- aluminum nitride (AlN) (P63mc), Mg interstitial at the c-screw threading dislocation, pure screw, b = [0001] along its own line, minimum-energy core found, single defect in a cell 10.0 Å long along the line: HSE06 on r2SCAN geometries (remark: not checked against measurements) ground-state charge of the core-segregated defect with EF at the middle of the band gap 0.00 e, lowest-formation-energy charge state in the bulk crystal, EF at midgap 2 e, charge transition level ε(+1/0) at the dislocation core, relative to the bulk VBM 2.26 eV, charge transition level ε(0/-1) at the dislocation core, relative to the bulk VBM 3.61 eV, charge transition level ε(+2/0) in the bulk, relative to the VBM 4.67 eV, charge transition level ε(0/-1) in the bulk, relative to the VBM 5.36 eV